Calculations on NbScOSe3 (Pnma) with r2SCAN+rVV10 yield a mean atomic volume of 22.5 Å3/atom. Calculations on Hf8CoPd9Sn8 (F-43m) (double counting: fixed, bands: r2scan, kelvin: 600) with r2SCAN+DMFT at 600 K with a fixed double counting, paramagnetic yield a band gap of the paramagnetic state from DMFT of 0.0 eV, a largest dynamically screened local magnetic moment along a single axis in the paramagnetic phase (DMFT) of 1.41 Bohr magnetons and a maximum DMFT instantaneous local moment √⟨m_z²⟩ of 1.71 Bohr magnetons. With DFT (r2SCAN), we obtain for InAuPdTi (F-43m) a formation enthalpy of -0.48 eV/atom. Calculations on Ni3Ba3As4 (Imm2) with DFT (r2SCAN) yield a formation enthalpy of -0.78 eV/atom. Calculations on TaB6 (P3m1) with DFT (r2SCAN) (remark: the magnetic order is undecided) yield a net spin moment of 0.02 Bohr magnetons per atom. With DFT (r2SCAN), we obtain for BaCN2 (I4/mcm) a net spin moment of 0.00 Bohr magnetons per atom. Calculations on ordered Cd0.5Zn0.5GeAs2 (I-4) with DFT (r2SCAN) yield a shear modulus G of 37 GPa and a Young's modulus of 93 GPa. Calculations on zinc blende BiIn with r2SCAN+rVV10 yield a bulk elastic modulus of 38 GPa. With DFT (r2SCAN), we obtain for a (110) slab of Pt2Mn (P4/mmm) a work function of 4.91 eV. With DFT (r2SCAN), we obtain for GaHg2AgS4 (I-4) a mean atomic volume of 23.7 Å3/atom. With r2SCAN+U, we obtain for VFe2O5 (C2/c) a calculated density of 4.10 g/cc. Calculations on SnCuCa2GeAs (P6_3mc) with DFT (r2SCAN) yield a shear modulus G of 38 GPa and a Young's modulus of 93 GPa. With DFT (r2SCAN), we obtain for AlFeYSi2 (P3m1) a formation enthalpy of -0.32 eV/atom. Calculations on BaHfWO6 (Pc) with DFT (r2SCAN) yield a mean atomic volume of 15.8 Å3/atom. With DFT (r2SCAN), we obtain for BaGeO2 (Pbcm) a calculated band gap of 2.80 eV. With DFT (r2SCAN), we obtain for GaZr2 (I4/mcm) a shear modulus G of 58.4 GPa and a Young's modulus of 149 GPa. With r2SCAN+U+rVV10, we obtain for TiPb2O3 (I4mm) a calculated density of 8.82 g/cc, an energy relative to competing phases of 27 meV per atom and a density of states at the Fermi level of 0.10 per eV per atom. Calculations on SrCoMnN2 (Cmcm) with DFT (r2SCAN) yield a calculated density of 5.50 g/cc, an energy relative to competing phases of 211 meV per atom, a cohesive energy Ec of 4.33 eV/atom and a density of states at the Fermi level of 0.24 per eV per atom. With DFT (r2SCAN), we obtain for Mo2O5 (I4_1/amd) a calculated density of 5.02 g/cc, a cohesive energy Ec of 5.68 eV/atom and a density of states at the Fermi level of 0.285 per eV per atom. Calculations on PtY2O5 (Immm) with DFT (r2SCAN) yield a calculated density of 7.12 g/cc, an energy relative to competing phases of 319 meV per atom, a cohesive energy Ec of 5.95 eV/atom and a density of states at the Fermi level of 0.34 per eV per atom. With DFT (r2SCAN), we obtain for Ru7B3 (P6_3mc) a calculated density of 10.84 g/cc, a cohesive energy Ec of 6.41 eV/atom and a density of states at the Fermi level of 0.812 per eV per atom. As measured, Ru7B3 (P63mc) has a density of 10.789 g/cm³ (X-ray). Calculations on a (11-3) slab of CrScO2 (P2/c) with DFT (r2SCAN) yield a surface energy of 1.11 J/m^2. With r2SCAN+rVV10, we obtain for rock salt PbPo a calculated density of 9.54 g/cc, an energy relative to competing phases of -143 meV per atom and a cohesive energy Ec of 3.11 eV/atom. Measurements on PbPo (Fm-3m) find a density of 9.6 g/cm³ (halite). Calculations on SbBSeS3 (Pbca) with r2SCAN+rVV10 yield a formation enthalpy of -0.32 eV/atom.